Calculated properties

Calculations on titanium in place of an hafnium atom in amorphous Hf₄₁Si₁₁N₄₈ (averaged over the different sites) with r²SCAN (remark: not checked against measurements; a learned potential made the glass) yield an E_f of the substitutional defect relative to bulk Ti and bulk Hf of 0.45 eV. With rev-vdW-DF2, we obtain for substitutional Zr at the Ir site 3.5 Å below the Si-terminated IrSi(011) surface (axes chosen so that b < a < c) (remark: this method missed its lab check on pure metals; a whole plane shifted sideways, so it may depend on the slab's size) an E_f(Zr_Ir) with respect to solid Zr and Ir of 0.06 eV.